DFT results

At the PET-MAD, harmonic, on a structure that the potential relaxed and DFT didn't level, zinc scandium niobium nitride (ZnScNb2N5) [No. 8] shows a minimum optical mode frequency at Γ from a machine-learning force field (MLFF, imaginary modes negative) of -71 cm^-1, a MLIP highest zone-center phonon frequency without the non-analytical correction of 799 cm^-1, a minimum phonon frequency over cell-doubling q-points with a machine-learned interatomic potential (negative values denote imaginary frequencies) of -73 cm^-1, a most negative phonon frequency (MLIP, 0 if no imaginary modes) of -73 cm^-1 and a MLIP maximum phonon frequency of 826 cm^-1.

At the PET-OMat, harmonic, on a structure that the potential relaxed and DFT didn't level, BaCo4Pt2 intermetallic [No. 147] shows a minimum optical mode frequency at Γ from a machine-learning force field (MLFF, imaginary modes negative) of 9 cm^-1, a MLIP highest zone-center phonon frequency without the non-analytical correction of 263 cm^-1, a minimum phonon frequency over cell-doubling q-points with a machine-learned interatomic potential (negative values denote imaginary frequencies) of 6 cm^-1, a most negative phonon frequency (MLIP, 0 if no imaginary modes) of 0 cm^-1, a MLIP maximum phonon frequency of 263 cm^-1 and an average phonon frequency from a machine-learning interatomic potential of 149 cm^-1.

According to PET-MAD, harmonic, on a structure that the potential relaxed and DFT didn't, Ti2(CN2)N2 [No. 71] has a minimum optical mode frequency at Γ from a machine-learning force field (MLFF, imaginary modes negative) of 178 cm^-1, a MLIP highest zone-center phonon frequency without the non-analytical correction of 2072 cm^-1, a minimum phonon frequency over cell-doubling q-points with a machine-learned interatomic potential (negative values denote imaginary frequencies) of 17 cm^-1, a most negative phonon frequency (MLIP, 0 if no imaginary modes) of 0 cm^-1, a MLIP maximum phonon frequency of 2232 cm^-1 and an average phonon frequency from a machine-learning interatomic potential of 520 cm^-1.

According to PET-MAD, harmonic, on a structure that the potential relaxed and DFT didn't, Ta2SiO7 [No. 5] has a minimum optical mode frequency at Γ from a machine-learning force field (MLFF, imaginary modes negative) of 21 cm^-1, a MLIP highest zone-center phonon frequency without the non-analytical correction of 1194 cm^-1, a minimum phonon frequency over cell-doubling q-points with a machine-learned interatomic potential (negative values denote imaginary frequencies) of 9 cm^-1, a most negative phonon frequency (MLIP, 0 if no imaginary modes) of 0 cm^-1, a MLIP maximum phonon frequency of 1194 cm^-1 and an average phonon frequency from a machine-learning interatomic potential of 420 cm^-1.

At the PET-MAD, harmonic, on a structure that the potential relaxed and DFT didn't level, barium copper oxide (Ba4CuO4) [No. 129] shows a minimum optical mode frequency at Γ from a machine-learning force field (MLFF, imaginary modes negative) of 9 cm^-1, a MLIP highest zone-center phonon frequency without the non-analytical correction of 500 cm^-1, a minimum phonon frequency over cell-doubling q-points with a machine-learned interatomic potential (negative values denote imaginary frequencies) of -13 cm^-1, a most negative phonon frequency (MLIP, 0 if no imaginary modes) of -13 cm^-1 and a MLIP maximum phonon frequency of 500 cm^-1.

At the PET-MAD, harmonic, on a structure that the potential relaxed and DFT didn't level, thallium molybdenum oxide (Tl2MoO6) [No. 15] shows a minimum optical mode frequency at Γ from a machine-learning force field (MLFF, imaginary modes negative) of -3 cm^-1, a MLIP highest zone-center phonon frequency without the non-analytical correction of 879 cm^-1, a minimum phonon frequency over cell-doubling q-points with a machine-learned interatomic potential (negative values denote imaginary frequencies) of 13 cm^-1 and a MLIP maximum phonon frequency of 885 cm^-1.

According to PET-MAD, harmonic, on a structure that the potential relaxed and DFT didn't, ScGa2N3 [Imm2] has a minimum optical mode frequency at Γ from a machine-learning force field (MLFF, imaginary modes negative) of 66 cm^-1, a MLIP highest zone-center phonon frequency without the non-analytical correction of 755 cm^-1, a minimum phonon frequency over cell-doubling q-points with a machine-learned interatomic potential (negative values denote imaginary frequencies) of 38 cm^-1, a most negative phonon frequency (MLIP, 0 if no imaginary modes) of 0 cm^-1, a MLIP maximum phonon frequency of 761 cm^-1 and an average phonon frequency from a machine-learning interatomic potential of 399 cm^-1.

According to PET-OMat, harmonic, on a structure that the potential relaxed and DFT didn't, HoTi2Al intermetallic [No. 65] has a minimum optical mode frequency at Γ from a machine-learning force field (MLFF, imaginary modes negative) of 14 cm^-1, a MLIP highest zone-center phonon frequency without the non-analytical correction of 377 cm^-1, a minimum phonon frequency over cell-doubling q-points with a machine-learned interatomic potential (negative values denote imaginary frequencies) of -49 cm^-1, a most negative phonon frequency (MLIP, 0 if no imaginary modes) of -49 cm^-1 and a MLIP maximum phonon frequency of 377 cm^-1.